Computed values

compound, symmetry, case, functional, remark, result
AlGaP₃Tl, "Imm2, No. 44", -, GGA-PBEsol, -, direction-averaged hole mass m_h (harmonic mean) 0.172 m0
CrMg₂MoO₈, "Amm2, No. 38", -, GGA-PBEsol, -, direction-averaged hole mass m_h (harmonic mean) 2.471 m0
HfZrGe2O8, Pmm2, -, GGA-PBEsol, -, direction-averaged hole mass m_h (harmonic mean) 1.659 m0
tetragonal perovskite barium titanate, -, "+2.4% biaxial strain in the (110) plane, other dimensions held", GGA-PBEsol, doubtful, direction-averaged hole mass m_h (harmonic mean) 1.275 m0
ordered AlTe₀.₅Se₀.₅, "P-6m2, No. 187", +3% shear strain between [11-20] and [0001], r2SCAN+D4, -, direction-averaged hole mass m_h (harmonic mean) 0.450 m0; strain energy per atom 0.523 meV per atom; shear stress 0.198 GPa
Ge₂Sc₂Se₅, "P-3m1, No. 164", -, LDA, -, direction-averaged hole mass m_h (harmonic mean) 0.652 m0; G_H 25.60 GPa; modulus of elasticity (Hill average) 64.66 GPa; C11 109.7 GPa; C12 28.77 GPa
chalcopyrite silver aluminum telluride, -, "+2.25% biaxial strain in the (001) plane, other dimensions held", PBE+D3(BJ), -, direction-averaged hole mass m_h (harmonic mean) 0.274 m0; strain energy per atom 9.881 meV per atom; direction-averaged in-plane stress σ_ip (positive for tension) 2.180 GPa
YSc3InN5, Cm, -1.5% biaxial strain in the (010) plane, GGA-PBEsol, -, direction-averaged hole mass m_h (harmonic mean) 0.569 m0; strain energy per atom 7.668 meV per atom; direction-averaged in-plane stress σ_ip (positive for tension) -6.686 GPa
GeO₃Ti, "I4/m, No. 87", at 0.5 GPa, GGA-PBEsol, -, direction-averaged hole mass m_h (harmonic mean) 1.034 m0
B₂Ga₃N₅, "I-4m2, No. 119", +1.5% shear strain between [001] and [110], GGA-PBEsol, -, direction-averaged hole mass m_h (harmonic mean) 0.515 m0; strain energy per atom 1.168 meV per atom; shear stress 2.795 GPa
BBe₂F₂LiO₃, "R32, No. 155", -, GGA-PBEsol, doubtful, direction-averaged hole mass m_h (harmonic mean) 2.207 m0
pyrochlore lutetium titanate, -, -, GGA-PBEsol, -, direction-averaged hole mass m_h (harmonic mean) 1.151 m0
HgMgTe₃Zn, "C222₁, No. 20", -, GGA-PBEsol, -, direction-averaged hole mass m_h (harmonic mean) 0.211 m0; E − E(Imm2 ordering) -0.163 meV per atom
orthorhombic calcium titanate, "Pnma, No. 62", +1% biaxial strain in the (001) plane, GGA-PBEsol, -, direction-averaged hole mass m_h (harmonic mean) 1.596 m0; strain energy per atom 2.264 meV per atom; direction-averaged in-plane stress σ_ip (positive for tension) 3.335 GPa
ordered Si₀.₅Ge₀.₅, "P3m1, No. 156", -, LDA, -, direction-averaged hole mass m_h (harmonic mean) 0.168 m0
La2ZnZrO6, R-3, -, GGA-PBEsol, -, direction-averaged hole mass m_h (harmonic mean) 0.949 m0
NbVO5, Cm, +1.6% biaxial strain in the (001) plane, rSCAN, -, direction-averaged hole mass m_h (harmonic mean) 2.110 m0
Hf₃O₈Si, "P2/m, No. 10", at 3 GPa, WC, -, direction-averaged hole mass m_h (harmonic mean) 1.898 m0
HfGeO4, P-4m2, -, PBEsol+U, doubtful, direction-averaged hole mass m_h (harmonic mean) 1.542 m0
AlIn₂N₃, "Immm, No. 71", on the lattice of Sc2AlN3, r²SCAN, -, direction-averaged hole mass m_h (harmonic mean) 0.536 m0; G_H 161.7 GPa; modulus of elasticity (Hill average) 408.6 GPa; Poisson's ratio (Hill) 0.263; v_L (polycrystal) 7.965 km s⁻¹
O₂SnZn, "P4mm, No. 99", -, PBE+D3(BJ), doubtful, direction-averaged hole mass m_h (harmonic mean) 1.184 m0
BrClInTl, "P4mm, No. 99", -1% uniaxial strain along [001], GGA-PBE, -, "direction-averaged hole mass m_h (harmonic mean) 0.428 m0; strain energy per atom 0.166 meV per atom; uniaxial stress (+ tensile, − compressive) -0.172 GPa"
K4SnS4, P-43m, "+1.5% biaxial strain in the (001) plane, other dimensions held", GGA-PBE, doubtful, direction-averaged hole mass m_h (harmonic mean) 6.223 m0
rhombohedral aluminum carbide, -, +3.6% biaxial strain in the (11-20) plane, WC, doubtful, direction-averaged hole mass m_h (harmonic mean) 0.618 m0